DFT results

Sc4BiS2 [P21/m], point defect Pb_Bi, 1 in 4; DFT-LDA (remark: doubtful: it includes the strain energy of another functional's geometry); substitution energy 0.49 eV
TaAu4 [C2/m], neutral H interstitial, 30-atom cell, Au-rich; r²SCAN+SOC (remark: doubtful: it includes the strain energy of another functional's geometry); formation energy 0.90 eV
Tl2PdCuF6 [I4/mmm], neutral point defect V_F, 30-atom cell; WC; density of states within about 0.4 eV of the Fermi level 0.281 states/eV per atom
La2AgZn4Ge3 [C222], Al substituting for Ge (4-fold site), 1 in 9; DFT (PBEsol); density of states within about 0.4 eV of the Fermi level 0.320 states/eV per atom